Calculated properties

DFT (PBE) gives ZrHf3N4 (Cmmm) a density ρ of 12.03 g/cm^3, an average nearest-neighbor distance of 2.259 Å, an a-axis length of 6.440 Å, a unit cell dimension b of 9.106 Å, a c lattice constant of 3.215 Å and an average Hf-site bond length (6 nearest neighbors) of 2.265 Å.
PBE+D3(BJ) predicts that the scandium tantalum chloride ScTaCl8 (P2) has a density ρ of 3.175 g/cm^3, an average nearest-neighbor distance of 2.341 Å, an a-axis length of 6.131 Å, a unit cell dimension b of 7.293 Å, a c lattice constant of 6.246 Å and a β (conventional cell) of 107.4 °.
DFT (PBEsol) gives As2 Mg1 S6 Ti1 (R3) a density ρ of 3.341 g/cm^3, an average nearest-neighbor distance of 2.370 Å, an a-axis length of 6.402 Å and an average As-site bond length (6 nearest neighbors) of 2.596 Å.
DFT (PBE) gives the sodium lanthanum hafnium oxide NaLaHf2O6 (P4/mmm) a density ρ of 7.291 g/cm^3, an average nearest-neighbor distance of 2.219 Å, an a-axis length of 4.101 Å, a c lattice constant of 8.325 Å and an average Hf-site bond length (6 nearest neighbors) of 2.074 Å.
DFT (PBE) gives the vanadium aluminum phosphide V6AlP (Pm-3) a density ρ of 5.721 g/cm^3, an average nearest-neighbor distance of 2.376 Å, an a-axis length of 4.726 Å and an average P-site bond length (12 nearest neighbors) of 2.625 Å.
DFT (PBEsol) gives CaGa2 (Imma) (remark: doubtful) a density ρ of 4.841 g/cm^3, an average nearest-neighbor distance of 2.749 Å, a c lattice constant of 7.557 Å and an average Ga-site bond length (4 nearest neighbors) of 2.643 Å.
DFT (PBEsol) gives Ge2 N4 Sb1 Tl1 (I-4) a density ρ of 7.487 g/cm^3, an average nearest-neighbor distance of 2.028 Å, an a-axis length of 5.315 Å, a c lattice constant of 8.281 Å and an average Sb-site bond length (4 nearest neighbors) of 2.412 Å.
r2SCAN meta-GGA predicts that Ga2 N1 P1 (R3m) has a density ρ of 4.890 g/cm^3, an average nearest-neighbor distance of 2.069 Å, an a-axis length of 3.524 Å, a c lattice constant of 17.47 Å and a mean first-shell distance ⟨R⟩ for the Ga site of 2.072 Å.
r2SCAN+D3(BJ) predicts that the gold scandium fluoride AuScF4 (Cmmm) has a density ρ of 5.451 g/cm^3, an average nearest-neighbor distance of 2.074 Å, an a-axis length of 7.643 Å, a unit cell dimension b of 7.996 Å, a c lattice constant of 3.169 Å and an average Sc-site bond length (6 nearest neighbors) of 2.021 Å.
DFT (PBE) predicts that the gallium scandium nitride GaSc2N3 (P-3m1) has a density ρ of 5.124 g/cm^3, an average nearest-neighbor distance of 2.206 Å, an a-axis length of 3.156 Å, a c lattice constant of 7.575 Å and an average Ga-site bond length (6 nearest neighbors) of 2.181 Å.
DFT (PBEsol) predicts that FeCo2Pt4 (R-3m) has a density ρ of 16.76 g/cm^3, an average nearest-neighbor distance of 2.606 Å, an a-axis length of 2.689 Å, a c lattice constant of 45.31 Å and an average Pt-site bond length (12 nearest neighbors) of 2.687 Å.
DFT (PBEsol) gives the cesium yttrium silver chloride Cs2YAgCl6 (Fm-3m) (under biaxial strain of +1% in the (001) plane) a density ρ of 3.764 g/cm^3, an average nearest-neighbor distance of 2.837 Å, a minimum first-shell coordination distance d_min of Cl of 2.604 Å, a distance from chlorine to the furthest atom in its first coordination sphere of 2.722 Å and a strain perpendicular to the (001) plane of -0.967 %.
DFT (PBE) predicts that the hafnium zirconium molybdenum oxide HfZrMo2O8 (C222) has a density ρ of 5.939 g/cm^3, an average nearest-neighbor distance of 2.037 Å, an a-axis length of 5.586 Å, a unit cell dimension b of 10.56 Å, a c lattice constant of 5.588 Å and an average Mo-site bond length (6 nearest neighbors) of 2.050 Å.
DFT (PBEsol) predicts that the barium strontium zirconium oxide BaSrZr2O6 (Amm2) has a density ρ of 5.792 g/cm^3, an average nearest-neighbor distance of 2.213 Å, an a-axis length of 8.318 Å, a unit cell dimension b of 5.884 Å, a c lattice constant of 5.898 Å and an average Zr-site bond length (6 nearest neighbors) of 2.083 Å.
DFT (PBEsol) predicts that molybdenum phosphide (Fm-3m) has a density ρ of 7.144 g/cm^3, an average nearest-neighbor distance of 2.452 Å, an a-axis length of 4.905 Å and a shortest interatomic distance involving Mo of 2.452 Å. Experimentally, MoP (hexagonal, P-6m2) has a density of 7.34 g/cm³ (298 K).
r2SCAN+rVV10 predicts that Ge2InSbSe5 (R3m) has a density ρ of 5.702 g/cm^3, an average nearest-neighbor distance of 2.692 Å, an a-axis length of 3.947 Å, a c lattice constant of 50.30 Å and a mean first-shell distance ⟨R⟩ for the Se site of 2.832 Å.
r2SCAN meta-GGA gives the scandium indium gallium sulfide ScInGa2S6 (P-3m1) a density ρ of 3.902 g/cm^3, an average nearest-neighbor distance of 2.453 Å, an a-axis length of 3.954 Å, a c lattice constant of 15.45 Å and a mean first-shell distance ⟨R⟩ for the S site of 2.525 Å.
DFT (PBEsol) predicts that Cd2 Pb2 S1 Se2 Te1 (P4/mmm) has a density ρ of 7.657 g/cm^3, an average nearest-neighbor distance of 2.867 Å, an a-axis length of 4.205 Å, a c lattice constant of 11.74 Å and an average Cd-site bond length (6 nearest neighbors) of 2.963 Å.
DFT (PBEsol) predicts that InHgO (Pmmm) (at 15 GPa) has a density ρ of 11.20 g/cm^3, an average nearest-neighbor distance of 2.282 Å and an average Hg-site bond length (2 nearest neighbors) of 2.333 Å.
DFT (PBEsol) gives Ba3ZrOsO7 (I4mm) a density ρ of 7.519 g/cm^3, an average nearest-neighbor distance of 2.204 Å, an a-axis length of 4.065 Å, a c lattice constant of 21.53 Å and a mean first-shell distance ⟨R⟩ for the Ba site of 2.840 Å.
DFT (PBEsol) predicts that the magnesium tin sulfide Mg2SnS3 (P-3m1) has a density ρ of 3.709 g/cm^3, an average nearest-neighbor distance of 2.659 Å, an a-axis length of 3.788 Å, a c lattice constant of 9.492 Å and an average Mg-site bond length (6 nearest neighbors) of 2.625 Å.
rev-vdW-DF2 gives the cadmium tin oxide CdSnO2 (P4mm) a density ρ of 6.272 g/cm^3, an average nearest-neighbor distance of 2.224 Å, an a-axis length of 3.974 Å, a c lattice constant of 4.411 Å and an average O-site bond length (4 nearest neighbors) of 2.228 Å.
DFT (PBEsol) gives D03 triiron aluminide a density ρ of 7.028 g/cm^3, an average nearest-neighbor distance of 2.462 Å, an a-axis length of 5.686 Å and an average Al-site bond length (8 nearest neighbors) of 2.462 Å. In the lab, Fe3Al (Fm-3m) shows a density of 6.7 g/cm³ and a = 5.78 Å (face-centred cubic).
DFT (PBE) predicts that aluminum arsenide (uniaxial strain ∥ [001]: -2.4%) has a density ρ of 3.624 g/cm^3, an average nearest-neighbor distance of 2.476 Å, a minimum first-shell coordination distance d_min of As of 2.476 Å, a distance from arsenic to the furthest atom in its first coordination sphere of 2.476 Å and an average strain perpendicular to the loading direction of 0.797 %. Measurements on unstrained AlAs (F-43m) find a density of 3.7 g/cm³.
r2SCAN meta-GGA gives B2 Mn5 Si1 (I4/mcm) a density ρ of 6.640 g/cm^3, an average nearest-neighbor distance of 2.128 Å, an a-axis length of 5.584 Å, a c lattice constant of 10.41 Å and a mean first-shell distance ⟨R⟩ for the Mn site of 2.320 Å. Experiment gives it a = 5.61, c = 10.44 Å (Cr5B3 type).
DFT (PBEsol) gives As1 B2 O8 P1 (I-4) a density ρ of 3.186 g/cm^3, an average nearest-neighbor distance of 1.496 Å, an a-axis length of 6.286 Å, a c lattice constant of 13.48 Å and an average B-site bond length (4 nearest neighbors) of 1.470 Å.
PBE+D3(BJ) predicts that tungsten disulphide (P-3m1) has a density ρ of 7.968 g/cm^3, an average nearest-neighbor distance of 2.420 Å, an a-axis length of 3.181 Å, a c lattice constant of 5.895 Å and a shortest interatomic distance involving W of 2.420 Å. When WS2 (phase not stated) is measured, the density is 7.5 g/cm³ (hexagonal).
r2SCAN meta-GGA predicts that Ge1 Si3 V2 (C2) has a density ρ of 5.507 g/cm^3, an average nearest-neighbor distance of 2.478 Å, an a-axis length of 4.570 Å, a unit cell dimension b of 8.102 Å, a c lattice constant of 4.791 Å and a β (conventional cell) of 118.4 °.
DFT (PBEsol) predicts that the molybdenum carbide MoC2 (P6_222) has a density ρ of 7.762 g/cm^3, an average nearest-neighbor distance of 2.124 Å, an a-axis length of 4.054 Å, a c lattice constant of 5.410 Å and an average C-site bond length (10 nearest neighbors) of 2.261 Å.
DFT (PBEsol) gives rhodium aluminide (P3m1) a density ρ of 7.559 g/cm^3, an average nearest-neighbor distance of 2.479 Å, an a-axis length of 2.810 Å, a c lattice constant of 8.348 Å and an average Al-site bond length (12 nearest neighbors) of 2.736 Å. In experiments on RhAl (Pm-3m), the density is 8.1 g/cm³ (X-ray).
DFT (PBEsol) gives the calcium lead tin oxide Ca2PbSnO6 (P4/mmm) a density ρ of 5.998 g/cm^3, an average nearest-neighbor distance of 2.193 Å, an a-axis length of 4.108 Å, a c lattice constant of 8.236 Å and an average Ca-site bond length (12 nearest neighbors) of 2.908 Å.
DFT (PBEsol) gives the strontium zinc osmium oxide Sr2ZnOsO6 (Fm-3m) a density ρ of 7.080 g/cm^3, an average nearest-neighbor distance of 2.106 Å, an a-axis length of 7.906 Å and an average Zn-site bond length (6 nearest neighbors) of 2.035 Å.